First-principles data

| Compound | Space group | System | observed | Functional | Remark | Result |
|---|---|---|---|---|---|---|
| alpha-Ge3N4 | - | C_N center (site 1 of 4), 1 in 16 | - | mBJ | - | total spin moment per cell 1 μB; highest spin magnetic moment among all atomic sites 0.438 μB |
| Ta2W2Mo | Cm | - | - | PET-OMat-S (machine-learned potential) | - | E_form -0.09 eV/atom |
| TaSnSe4 | P2/m | - | - | rev-vdW-DF2 | - | calculated band gap Eg 0.00 eV |
| Ta3Mo3N4(110) surface | P4mm | 6.5 Å film | - | PBE | - | electronic DOS in a window of about ±0.2 eV centered on the Fermi energy 0.592 states/eV per atom |
| Pb2STe | C2/m | - | - | PBEsol | - | smallest interatomic separation 2.893 Å |
| VW2Ge3Si3 | Cm | As_Si center (next to 2 Ge, 3 Si, 2 V and 3 W), 1 in 9 | - | PBE | doubtful: it includes the strain energy of another functional's geometry | substitution energy 0.60 eV |
| Cd5MgS5Se | P31m | (10-10) surface, 12.4 Å film | - | r2SCAN+D3(BJ)-ATM | - | valence band maximum below the vacuum level 6.37 eV |
| Cu2Al3 | P-3m1 | Pt_Cu center, 1 in 12 | - | r2SCAN | - | substitution energy -2.40 eV |
| Fe2PBr | P4mm | - | - | PET-OMat-S (machine-learned potential) | doubtful: it includes the strain energy of another functional's geometry | E_form -0.08 eV/atom |
| K2HgO2(100) surface | I4/mmm | 7.8 Å film | - | HSE06@PBE | - | electron affinity 1.35 eV |
| ordered SnSSe0.5Te0.5 | P3m1 | - | - | optB86b-vdW | - | electronic DOS in a window of about ±0.4 eV centered on the Fermi energy 0.263 states/eV per atom |
| PtTe2 | P-3m1 | neutral Pt interstitial, 27-atom cell | - | optB88-vdW | doubtful: the average over energy may be far from the value at the Fermi level itself, and can even change the other way | electronic DOS in a window of about ±0.4 eV centered on the Fermi energy 0.438 states/eV per atom |
| Mg2ZrO4 | Imma | V_Zr^{×} center, 28-atom cell | - | PBEsol | - | total spin moment per cell 4 μB; highest spin magnetic moment among all atomic sites 0.611 μB |
| Ga2AlAs3 | P-4m2 | neutral As vacancy (site 3 of 3), 24-atom cell, from the pure elements | - | PBEsol | - | E_form 2.82 eV |
| VTaO4 | Cmmm | - | - | PBE | - | electronic DOS in a window of about ±0.4 eV centered on the Fermi energy 0.486 states/eV per atom; spin polarisation in the vicinity of the Fermi level 91.65 %; highest spin magnetic moment among all atomic sites 1.755 μB |
| 4H-SnS2 | - | - | a = 3.645 Å (4H) | PBE+D3(BJ) | - | a-axis length 3.666 Å; c 11.64 Å |